Calculated properties

When K$_6$Si$_{10}$O$_{23}$ (Amm2, No. 38) is calculated with r2SCAN, the crystal density is 2.50 g cm⁻³, the E$_{hull}$ (compound itself excluded from the hull) is 17 meV/atom and the E$_{coh}$ per atom is 5.82 eV per atom.
We ran r2SCAN on SmGd3Al4O12 (Pm) and found that its crystal density is 7.37 g cm⁻³ and its E$_{hull}$ (compound itself excluded from the hull) is 1 meV/atom.
We ran r2SCAN on CaRh$_2$Ge$_2$ (I4/mmm, No. 139) and found that its crystal density is 7.27 g cm⁻³, its E$_{hull}$ (compound itself excluded from the hull) is -108 meV/atom, its E$_{coh}$ per atom is 5.00 eV per atom and its Fermi-level density of states is 0.28 per eV per atom.
We ran r2SCAN on WRu$_3$ (P$\bar{6}$m2, No. 187) and found that its crystal density is 14.32 g cm⁻³, its E$_{hull}$ (compound itself excluded from the hull) is 131 meV/atom, its E$_{coh}$ per atom is 6.63 eV per atom and its Fermi-level density of states is 0.98 per eV per atom.
We ran r2SCAN+rVV10 on PbHgS (Cmme) and found that its crystal density is 9.24 g cm⁻³, its E$_{hull}$ (compound itself excluded from the hull) is 51 meV/atom, its E$_{coh}$ per atom is 2.70 eV per atom and its Fermi-level density of states is 0.09 per eV per atom.
When Cd3Ga2Ge3O12 (Ia-3d) is calculated with r2SCAN, the crystal density is 6.46 g cm⁻³, the E$_{hull}$ (compound itself excluded from the hull) is -30 meV/atom and the E$_{coh}$ per atom is 4.52 eV per atom.
When GdB (Cmcm, No. 63) is calculated with r2SCAN, the crystal density is 7.30 g cm⁻³, the E$_{hull}$ (compound itself excluded from the hull) is 11 meV/atom, the E$_{coh}$ per atom is 5.53 eV per atom and the Fermi-level density of states is 0.44 per eV per atom.
We ran r2SCAN+rVV10 on ZnAlBS$_4$ (I$\bar{4}$, No. 82) and found that its crystal density is 2.97 g cm⁻³, its E$_{hull}$ (compound itself excluded from the hull) is 23 meV/atom and its E$_{coh}$ per atom is 4.33 eV per atom.
When Zr4BN (Imma) is calculated with r2SCAN, the crystal density is 6.12 g cm⁻³, the E$_{hull}$ (compound itself excluded from the hull) is 51 meV/atom, the E$_{coh}$ per atom is 6.53 eV per atom and the Fermi-level density of states is 0.34 per eV per atom.
We ran rev-vdW-DF2 on Pd$_2$PtAg (Cmmm, No. 65) and found that its crystal density is 13.82 g cm⁻³, its E$_{hull}$ (compound itself excluded from the hull) is -5 meV/atom and its Fermi-level density of states is 1.08 per eV per atom.
We ran r2SCAN on Zr$_3$B$_4$ (Immm, No. 71) and found that its crystal density is 6.20 g cm⁻³, its E$_{hull}$ (compound itself excluded from the hull) is 37 meV/atom, its E$_{coh}$ per atom is 6.83 eV per atom and its Fermi-level density of states is 0.41 per eV per atom.
When La$_5$GaTe$_4$ (I4/m, No. 87) is calculated with PBEsol, the crystal density is 6.57 g cm⁻³, the E$_{hull}$ (compound itself excluded from the hull) is 6 meV/atom and the Fermi-level density of states is 0.50 per eV per atom.
We ran r2SCAN on NaPt3Ga2 (P6/mmm) and found that its crystal density is 11.73 g cm⁻³, its E$_{hull}$ (compound itself excluded from the hull) is 6 meV/atom, its E$_{coh}$ per atom is 4.61 eV per atom and its Fermi-level density of states is 0.34 per eV per atom.
We ran r2SCAN on monoclinic ZrO2 (P21/c) and found that its crystal density is 5.78 g cm⁻³, its E$_{hull}$ (compound itself excluded from the hull) is -364 meV/atom and its E$_{coh}$ per atom is 7.53 eV per atom. Experimentally, ZrO2 (P21/c) has a density of 5.68 g/cm³ (α) and a cohesive energy of 7.59 eV per atom (atomization enthalpy at 298 K, from measured heats, thermochemical cycle).
We ran r2SCAN+rVV10 on Zr$_3$In (Pm$\bar{3}$m, No. 221) and found that its crystal density is 7.31 g cm⁻³, its E$_{hull}$ (compound itself excluded from the hull) is -44 meV/atom, its E$_{coh}$ per atom is 5.43 eV per atom and its Fermi-level density of states is 0.69 per eV per atom.
When Ta$_5$W$_{11}$ (Pm, No. 6) is calculated with PBEsol, the crystal density is 18.78 g cm⁻³, the E$_{hull}$ (compound itself excluded from the hull) is 22 meV/atom and the Fermi-level density of states is 0.39 per eV per atom.
We ran r2SCAN+rVV10 on Ti2SiAsTe2 (P-4m2) and found that its crystal density is 5.98 g cm⁻³, its E$_{hull}$ (compound itself excluded from the hull) is 55 meV/atom, its E$_{coh}$ per atom is 4.51 eV per atom and its Fermi-level density of states is 0.33 per eV per atom.
When Sc2MgIr3 (P-3m1) is calculated with r2SCAN, the crystal density is 12.01 g cm⁻³, the E$_{hull}$ (compound itself excluded from the hull) is -2 meV/atom, the E$_{coh}$ per atom is 6.08 eV per atom and the Fermi-level density of states is 0.32 per eV per atom.
When In$_2$Te$_2$S (Imm2, No. 44) is calculated with r2SCAN, the crystal density is 5.04 g cm⁻³, the E$_{hull}$ (compound itself excluded from the hull) is 38 meV/atom and the E$_{coh}$ per atom is 2.98 eV per atom.
When WZnAl$_2$ (I4/mmm, No. 139) is calculated with r2SCAN, the crystal density is 8.63 g cm⁻³, the E$_{hull}$ (compound itself excluded from the hull) is -17 meV/atom, the E$_{coh}$ per atom is 4.31 eV per atom and the Fermi-level density of states is 0.07 per eV per atom.
When ordered CuIn$_{0.5}$Al$_{0.5}$S$_2$ (I$\bar{4}$, No. 82) is calculated with r2SCAN+rVV10, the crystal density is 4.23 g cm⁻³, the E$_{hull}$ (compound itself excluded from the hull) is 5 meV/atom and the E$_{coh}$ per atom is 4.16 eV per atom.
We ran r2SCAN+rVV10 on GaAsF$_6$ (R$\bar{3}$, No. 148) and found that its crystal density is 4.02 g cm⁻³, its E$_{hull}$ (compound itself excluded from the hull) is 405 meV/atom and its E$_{coh}$ per atom is 3.60 eV per atom.
When NiRhGe (Pnma, No. 62) is calculated with r2SCAN+rVV10, the crystal density is 10.23 g cm⁻³, the E$_{hull}$ (compound itself excluded from the hull) is -22 meV/atom, the E$_{coh}$ per atom is 5.37 eV per atom and the Fermi-level density of states is 0.67 per eV per atom.
When Hf3Al4C6 (R-3m) is calculated with r2SCAN, the crystal density is 7.69 g cm⁻³, the E$_{hull}$ (compound itself excluded from the hull) is 20 meV/atom, the E$_{coh}$ per atom is 6.73 eV per atom and the Fermi-level density of states is 0.14 per eV per atom.